Crystal	Space group	Case	Functional	Volume [Å³/atom]
W2Mo2S7Se	P3m1	at 1 GPa	r2SCAN+D3(BJ)	18